DFT results

Calculations on AgBiSF₂(1 0 0) (Cmcm, No. 63) (7.6 Å film) with r2SCAN meta-GGA yield a computed band gap of 3.00 eV.
With r2SCAN meta-GGA, we obtain for O3-NaCoO₂ a computed band gap of 1.72 eV.
With DFT (PBEsol), we obtain for TaMoB (Cmcm, No. 63) a computed band gap of 0.00 eV.
Calculations on InAl₃P₃Sb(112̄0) (R3m, No. 160) (10.1 Å film) with HSEsol yield a computed band gap of 1.07 eV.